Task: estimate the HSE06 result for the Al-Rh-Ni compound Al$_4$RhNi (I422, No. 97).
Answer: density of electronic states g(E) within roughly 0.2 eV on either side of the Fermi level 0.345 states/eV per atom

Task: estimate the r2SCAN result for Co4PtNi (P6/mmm) (at 9 GPa).
Answer: density of electronic states g(E) within roughly 0.2 eV on either side of the Fermi level 0.744 states/eV per atom, degree of spin polarisation around E$_F$ -65.86 % and max. atomic spin moment m$_s$ 2.063 Bohr magnetons

Q: What does optPBE-vdW give for the Fe-Mg-Sn compound Fe$_3$MgSn$_2$ (P6/mmm, No. 191)?
A: The density of electronic states g(E) within roughly 0.2 eV on either side of the Fermi level is 0.703 states/eV per atom, the degree of spin polarisation around E$_F$ is -36.13 % and the max. atomic spin moment m$_s$ is 1.946 Bohr magnetons.

Task: estimate the PBEsol result for delta-Al$_3$Ni$_2$.
Answer: density of electronic states g(E) within roughly 0.2 eV on either side of the Fermi level 0.263 states/eV per atom